First-principles data

Formula	Symmetry	Functional	Remark	Energy of mixing from CdS and CdSe in the P63mc structure [meV/atom]
Cd3SeS2	Cmc21	Stillinger-Weber (force field)	-	2.504
Cd3Se2S	Cmc2_1	B3LYP	doubtful: it includes the strain energy of another functional's geometry	2.743